First-principles data

When C3Hf2Ta2 (R-3m, no. 166) is calculated with DFT-r2SCAN, the lattice mismatch strain on AlN(0001) (best symmetry-preserving match) is 3.1 %, the minimal coincident interface area (MCIA) with AlN(0001) at 2% tolerance is 109 Å², the epitaxial strain on AlN(0001) (best simple symmetry-preserving lattice match) is 3.1 % and the misfit strain for the best simple lattice match to AlN(0001) is 3.1 %.